Simulation summary

With r2SCAN+rVV10, we obtain for HfSnTe4 in Cmc21 a calculated Kane energy of the transition across the least direct gap of 0.01 eV and a calculated height of the onset of absorption above the band gap of 0.49 eV.